DFT results

* clean W(110) surface, reaction HfCp(OMe)3 → Hf(C5H5)(OMe)2* + OMe* (HfCp(OMe)3 = (cyclopentadienyl)trimethoxohafnium) at a full inhibitor layer of butanethiol (bound by BuSH → C4H9S* + ½ H2; 6.1 per nm²), 1.48 nm² periodic slab, gas held at 10 Pa: transition-state theory on rev-vdW-DF2//r2SCAN+rVV10 (remark: not checked against measurements; from a constrained structure, not a true saddle; the inhibitors move aside, over an unknown barrier; with estimated vibrations) log10 of the rate constant from the adsorbed state in s⁻¹ at 250 °C -68.9
* clean Cu(111) surface, reaction AlEt3 → C6H14Al* + H* (by C-H scission; AlEt3 = triethylaluminium) at a full inhibitor layer of aniline (bound by aniline → C6H6N* + ½ H2; 5.4 per nm²), less one molecule per cell,, 1.48 nm² periodic slab model: rev-vdW-DF2//r2SCAN+rVV10 (remark: not checked against measurements) apparent barrier (transition state vs. separated reactants) 0.68 eV, activation barrier relative to the adsorbed state 1.31 eV, change in transition-state energy on inhibition, inhibited minus uninhibited, most favourable site on each surface 0.76 eV, reaction energy from the separated reactants to the adsorbed products 0.48 eV
* bare (100) face of TiN, reaction [C8H18O3P]* + Mo(CO)6 → [C8H18O3P]Mo(CO)5* + CO at a full inhibitor layer of octylphosphonic acid (bound by OctPO3H2 → PC8H18O3* + ½ H2; 5.0 per nm²), less one molecule per cell,, 1.78 nm² periodic slab model: rev-vdW-DF2//r2SCAN+rVV10 (remark: not checked against measurements; from a constrained structure, not a true saddle) apparent barrier (transition state vs. separated reactants) 3.38 eV, activation barrier relative to the adsorbed state 3.82 eV
* amorphous HfO$_{2}$ with 6.7 OH/nm², dichlorodimethylsilane adsorbed, 1.19 nm² periodic slab model: r2SCAN+rVV10 (remark: includes a rearrangement of the surface; one patch of a glass that a learned potential made; the adsorbed molecule has a nearly broken bond) change in the surface-normal dipole moment per cell on adsorption, positive if its positive end is on the vacuum side -0.20 e Å, ZPE correction to E$_{ads}$ 0.05 eV
* (0001)-oriented wurtzite ZnO with a hydroxyl-terminated surface carrying 5.6 bridged OH groups/nm², tetrakis(dimethylamido)hafnium adsorbed on a full inhibitor layer of butanethiol (bound by BuSH + OH* → C4H9S* + H2O; 5.5 per nm²), 1.44 nm² periodic slab model: transition-state theory on optB88-vdW//r2SCAN+rVV10 (remark: not checked against measurements; the polar slab has an unscreened field; with estimated vibrations) decadic logarithm of the molecular desorption rate constant in s⁻¹ at 150 °C 11.4, decadic logarithm of the molecular desorption rate constant in s⁻¹ at 250 °C 12.9
* amorphous SiO$_{2}$ with 4.1 OH/nm², reaction O-[C3H9Si]* + AlH3(NMe3) → O-AlH2(NMe3)* + [C3H9Si]H (AlH3(NMe3) = trihydrido(trimethylamine)aluminium) at a full inhibitor layer of (dimethylamino)trimethylsilane (bound by SiMe3(NMe2) + H* → SiC3H9* + C2H7N; 2.8 per nm²), less one molecule per cell,, 1.45 nm² periodic slab, gas held at 10 Pa: transition-state theory on r2SCAN+rVV10 (remark: not checked against measurements; from a constrained structure, not a true saddle; one patch of a glass that a learned potential made; the slab has a lower form; with estimated vibrations) log10 of the forward prefactor in s⁻¹ at 250 °C, with the adsorbed state as the initial state 11.3, log10 of the rate constant from the adsorbed state in s⁻¹ at 250 °C 2.2
* OH-terminated a-MoO$_{3}$ (4.1 OH/nm²) as a model for molybdenum native oxide, (1-ethyl-1,4-cyclohexadiene)(ethylbenzene)ruthenium adsorbed, 1.46 nm² periodic slab model: transition-state theory on HSE06-D3(BJ)//r2SCAN+rVV10 (remark: not checked against measurements; one patch of a glass that a learned potential made) Arrhenius E$_{des}$ for intact molecular desorption at 250 °C 1.99 eV, decadic logarithm of the molecular desorption rate constant in s⁻¹ at 150 °C -4.8, decadic logarithm of the molecular desorption rate constant in s⁻¹ at 250 °C -0.3, decadic logarithm of the molecular desorption rate constant in s⁻¹ at 350 °C 2.8, decadic logarithm of the molecular desorption rate constant in s⁻¹ at 450 °C 5.0
* (0001) facet of hexagonal La$_{2}$O$_{3}$ bearing 10.0 hydroxyl (OH) groups per square nanometer, reaction MoCl5 → MoCl4* + Cl* at a full inhibitor layer of aniline (bound by aniline + OH* → C6H6N* + H2O; 3.3 per nm²), less one molecule per cell,, 1.20 nm² periodic slab, gas held at 10 Pa: transition-state theory on rev-vdW-DF2//r2SCAN+rVV10 (remark: not checked against measurements; a product has no bond to the surface, and might desorb; a surface atom is drawn up, over an unknown barrier; from a constrained structure, not a true saddle; other bonds change too; the adsorbed precursor is ionized, so this holds only at about one per cell; the slab has a lower form; the surface has many forms, and lower ones may exist; with estimated vibrations) log10 of the site-normalized net reaction rate in s⁻¹ at 250 °C, with competing channels neglected 4.1, log10 of the site-normalized net reaction rate in s⁻¹ at 400 °C, with competing channels neglected 4.1, log10 of the site-normalized net reaction rate in s⁻¹ at 550 °C, with competing channels neglected 4.0
* clean Ru(0001) surface, tetrakis(dimethylamido)hafnium adsorbed on a full inhibitor layer of 1-hexene (bound by BuCHCH2 → C6H11* + ½ H2; 4.4 per nm²), less one molecule per cell,, 1.57 nm² periodic slab model: r2SCAN+rVV10 (remark: not checked against measurements) molecular adsorption energy (negative if bound) -1.06 eV
* disordered RuO2 layer on Ru(0001), with 3.8 OH per nm² (a model of ruthenium's native oxide), carrying the product of O-H* + MoOCl4 → O-MoOCl3* + HCl, reaction MoOCl3* + H2 → MoHOCl2* + HCl, 1.57 nm² periodic slab model: optB88-vdW//r2SCAN+rVV10 (remark: not checked against measurements; its electronic state is in doubt; one patch of a glass that a learned potential made) activation barrier relative to the adsorbed state 1.09 eV, apparent barrier (transition state vs. separated reactants) 0.99 eV, reaction energy from the separated reactants to the adsorbed products 0.83 eV, overall energy change of reaction from isolated reactants to isolated products 1.10 eV, gaseous product desorption energy 0.27 eV
* wurtzite CoO(0001) with 5.7 bridging OH per nm² (a model of cobalt's native oxide), reaction O-[C6H11]* + HfCl4 → O-HfCl3* + [C6H11]Cl* at a full inhibitor layer of 3-hexyne (bound by hexyne + H* → C6H11*; 2.8 per nm²), less one molecule per cell,, 1.40 nm² cell: HSE06-D3(BJ)//r2SCAN+rVV10 (remark: not checked against measurements; other bonds change too) reaction energy from the separated reactants to the adsorbed products -1.72 eV
* AlN(0001), with NH2 on three in four of the top Al atoms and NH3 on the rest, carrying the product of N-H* + MoOF4 → N-MoOF3* + HF, H2 adsorbed, 1.00 nm² cell, gas at 10 Pa: transition-state theory on optB88-vdW//r2SCAN+rVV10 (remark: not checked against measurements; the polar slab has an unscreened field; the precursor's own reaction is doubtful; the reference surface relaxed to a lower form) log10(θ) at adsorption-desorption equilibrium for the intact molecule, 250 °C, reactions ignored -7.9
* Si0.5Ge0.5(100), with OH on each dimer's Si and H on its Ge, on alternate sides of the row, tetrakis(dimethylamido)hafnium adsorbed on a full inhibitor layer of (dimethylamino)trimethylsilane (bound by SiMe3(NMe2) + H* → SiC3H9* + C2H7N; 3.3 per nm²), less one molecule per cell,, 1.22 nm² cell: transition-state theory on rev-vdW-DF2//r2SCAN+rVV10 (remark: not checked against measurements; one random arrangement of the alloy; with estimated vibrations) decadic logarithm of the molecular desorption rate constant in s⁻¹ at 150 °C 12.8
* Cu2O(100) with 5.6 bridging OH per nm² (a model of copper's native oxide), carrying the product of O-H* + MoO2Br2 → O-MoO2Br* + HBr, reaction MoO2Br* + H2 → MoHO2* + HBr, 1.43 nm² cell, gas at 10 Pa: transition-state theory on r2SCAN+rVV10 (remark: not checked against measurements) Arrhenius activation energy of the surface reaction starting from the adsorbed state at 250 °C 1.37 eV, log10 of the forward prefactor in s⁻¹ at 250 °C, with the adsorbed state as the initial state 10.0, log10 of the rate constant from the adsorbed state in s⁻¹ at 250 °C -3.1, log10 k$_{r}$ (reverse reaction, k$_{r}$ in s⁻¹) at 250 °C 10.1, E$_{a}$ for desorption of the gaseous product (Arrhenius, 250 °C) 0.31 eV, lg(A/s⁻¹), desorption of the gaseous product, T = 250 °C 14.5
* 0.50 ML O/Mo(110) in the (2×1) phase (3-fold hollow sites), reaction RuCp2 → C10H9Ru* + H* (by C-H scission, on the surface's metal atoms; RuCp2 = bis(cyclopentadienyl)ruthenium), 1.12 nm² periodic slab model: optB88-vdW//r2SCAN+rVV10 (remark: r2SCAN+rVV10 missed its lab check on barriers) activation barrier relative to the adsorbed state 0.85 eV, apparent barrier (transition state vs. separated reactants) 0.04 eV
* a-Si$_{3}$N$_{4}$ slab terminated by NH$_{2}$ (4.3 nm⁻²) and NH (4.3 nm⁻²), reaction N-H* + HfCl4 → N-HfCl3* + HCl at a full inhibitor layer of pinacolborane (bound by HBpin + H* → BC6H12O2* + H2; 1.7 per nm²), 1.16 nm² periodic slab, gas held at 10 Pa: transition-state theory on HSE06-D3(BJ)//r2SCAN+rVV10 (remark: not checked against measurements; an unconfirmed saddle; its edge-sharing tetrahedra may be unusually reactive; one patch of a glass that a learned potential made; the slab has a lower form; with estimated vibrations) Arrhenius activation energy of the surface reaction starting from the adsorbed state at 250 °C 1.25 eV, log10 of the rate constant from the adsorbed state in s⁻¹ at 250 °C 1.0, log10 k$_{r}$ (reverse reaction, k$_{r}$ in s⁻¹) at 250 °C 10.1, log10 of the reaction probability per surface collision at 250 °C -0.1